First-principles data

r2SCAN+rVV10 gives a free-standing ZrO2 slab (parent phase: polar orthorhombic Pca21, orientation: (101), cation layers: 8) (polar axis c, 1×2 cell, with 1 × (OH⁻ added on the positive face and H⁺ added on the negative face) per 74 Å² cell) (remark: not checked against measurements; includes the effect of the field from its faces' net charge) an excess energy per surface area (mean of both faces, relative to the crystal and free H2O at 0 K) of 1.732 J/m², an energy relative to the bulk monoclinic (P21/c) phase and free H2O at 0 K of 535.7 meV per cation and an energy change from the bare film (per pair of charges put on the faces, taking up H2O, negative if favorable) of -3.809 eV.
one-shot HSE06 on r2SCAN+rVV10 orbitals and geometries predicts that a free-standing HfO2 slab (parent phase: polar orthorhombic Pca21, orientation: (101), cation layers: 8) (polar axis c, with 2 × (F⁻ added on the positive face and O replaced by F on the negative face) per 36 Å² cell) (remark: not checked against measurements; includes the effect of the field from its faces' net charge; it may have no barrier to the lower form; only metastable) has an excess energy per surface area (mean of both faces, relative to the crystal and free HF and H2O at 0 K) of 0.824 J/m², an energy relative to the bulk monoclinic (P21/c) phase and free HF and H2O at 0 K of 305.8 meV per cation and an energy change from the bare film (per pair of charges put on the faces, taking up HF and giving off H2O, negative if favorable) of -2.516 eV.
r2SCAN+rVV10 predicts that a free-standing (001) film of 6 cation layers cut from polar orthorhombic (Pca21) Hf0.5Zr0.5O2 (polar axis c, Hf and Zr in alternate planes, at -3% biaxial strain, bare, faces named by its polarization as cut) (remark: not checked against measurements; the film left that phase as it relaxed, and what it became depends on the search) has an excess energy per surface area (mean of both faces, relative to the equally strained crystal) of 1.709 J/m², an energy relative to the bulk monoclinic (P21/c) phase without strain of 579.0 meV per cation and a vacuum level at the polarization's positive face minus that at its negative face of 0.00 eV.